Formula, Symmetry, System, Method, Remark, Result
ScSbSeTe2, R3m, "2D sheet, 3 ML", PBE+D3(BJ), -, mean distance to the nearest neighbour 2.840 Å; height between the outermost atoms 26.65 Å; mean spacing of the layers 9.851 Å
ordered PtGe0.5Si0.5, P21/m, "(010) surface plane, slab thickness = 5.5 Å", DFT (LDA), doubtful: it includes the strain energy of another functional's geometry, surface energy 1.57 J/m2
TiMo3N4, P63/mmc, "neutral Ti vacancy, 32-atom cell, from the pure elements", DFT (PBEsol), -, formation energy 4.43 eV
C15 Bi2Cs, -, "neutral Bi self-interstitial, cesium-rich, 24 atoms/cell", r²SCAN+D3(BJ), doubtful: it includes the strain energy of another functional's geometry, formation energy 2.65 eV